At the DFT-r2SCAN level, ordered Mg$_{0.5}$Hg$_{0.5}$Cu$_{4}$P$_{2}$ [C2/m] (remark: doubtful: it includes the strain energy of another functional's geometry) shows an alloy formation enthalpy from the R$\bar{3}$m parent compounds MgCu$_{4}$P$_{2}$ and HgCu$_{4}$P$_{2}$ of 51.44 meV/atom.